When the ligand transfer F* + Si(CH3)3(NMe2) → NMe2* + SiF(CH3)3, which hands NMe2 to a top Al atom (originally bonded to 4 F and 2 O) on AlOF in amorphous form (1.39 nm² surface cell) is calculated with r²SCAN+rVV10 (remark: one site of one small amorphous model; the starting site has a lower form), the product-state length of the new N-Al bond is 2.12 angstrom.